[DFT-PBE] rock-salt EuS [Fm-3m]: largest atomic magnetic moment = 6.72 μB, saturation magnetic polarisation J_s = 1.62 T, Fermi-level spin polarization magnitude = 81 %, energy of the lowest non-ferromagnetic order relative to the ferromagnetic state = 25 meV per magnetic atom [measured: saturation magnetisation 1.558 T (0 K)]